| Crystal | Space group | System | Functional | Remark | Result |
|---|---|---|---|---|---|
| orthorhombic BeSiN2 | Pna21 | +1.5% biaxial strain in the (001) plane, other dimensions held | DFT-PBEsol | - | hole effective mass (harmonic mean over directions) 0.728 mₑ; strain energy 6.695 meV/atom; average of the two in-plane principal stresses (tension taken as positive) 8.487 GPa |
| tetragonal SrSnO3 | I4/mcm | -1.2% uniaxial strain along [110] | DFT-r2SCAN | doubtful | hole effective mass (harmonic mean over directions) 1.492 mₑ |
| CdCaPH | P6$_{3}$mc | - | DFT-PBEsol | - | hole effective mass (harmonic mean over directions) 0.558 mₑ |
| Y$_{5}$N$_{3}$O$_{3}$ | Pmm2 | - | HLE16 | doubtful | hole effective mass (harmonic mean over directions) 1.673 mₑ |
| ordered MgTiIrIn$_{0.5}$Al$_{0.5}$ | P$\bar{4}$m2 | +0.5% biaxial strain in the (001) plane | DFT-r2SCAN | - | hole effective mass (harmonic mean over directions) 0.663 mₑ; median energy of optical excitations 2.671 eV; strain energy 0.307 meV/atom; average of the two in-plane principal stresses (tension taken as positive) 0.698 GPa |
| alpha-nickel molybdate | C2/m | +0.8% biaxial strain in the (001) plane | DFT-PBEsol | doubtful | hole effective mass (harmonic mean over directions) 3.975 mₑ |
| ordered Sc$_{0.25}$Ga$_{0.25}$Al$_{0.5}$N | C2/m | - | DFT-PBEsol | - | hole effective mass (harmonic mean over directions) 0.513 mₑ |
| Al$_{4}$CdSe$_{7}$ | C2/c | - | DFT-r2SCAN | - | hole effective mass (harmonic mean over directions) 0.674 mₑ |
| PbBa$_{2}$Te$_{3}$ | P$\bar{3}$m1 | -2% biaxial strain in the (0001) plane | DFT-PBEsol | - | hole effective mass (harmonic mean over directions) 0.451 mₑ; strain energy 4.611 meV/atom; average of the two in-plane principal stresses (tension taken as positive) -0.932 GPa |
| CsAuSe2 | P4/mbm | at 0.5 GPa | AK13 | doubtful | hole effective mass (harmonic mean over directions) 1.570 mₑ |
| ordered Mg$_{0.25}$Hg$_{0.25}$Zn$_{0.5}$Te | Ama2 | - | DFT (LDA) | - | hole effective mass (harmonic mean over directions) 0.143 mₑ |
| KNaMnH6 | F-43m | - | WC | doubtful | hole effective mass (harmonic mean over directions) 1.877 mₑ |
| SrGeH$_{6}$ | Fm$\bar{3}$m | - | DFT-PBEsol | doubtful | hole effective mass (harmonic mean over directions) 0.836 mₑ |
| copper zinc silicon sulfide (Cu$_{2}$ZnSiS$_{4}$) | Pc | -1.5% uniaxial strain along [100], other dimensions held | DFT-PBEsol | - | hole effective mass (harmonic mean over directions) 0.676 mₑ; strain energy 2.395 meV/atom; applied uniaxial stress (σ > 0 for tension) -2.766 GPa |
| LuYH$_{2}$O$_{2}$S$_{2}$ | Pm | +2.4% biaxial strain in the (001) plane, other dimensions held | DFT-PBEsol | - | hole effective mass (harmonic mean over directions) 1.013 mₑ; median energy of optical excitations 6.337 eV; strain energy 8.699 meV/atom; average of the two in-plane principal stresses (tension taken as positive) 4.046 GPa |
| CoNb2O6 | C2/m | - | DFT-r2SCAN | doubtful: the run may have ended in a false, metastable or unconverged electronic or spin state | hole effective mass (harmonic mean over directions) 8.993 mₑ |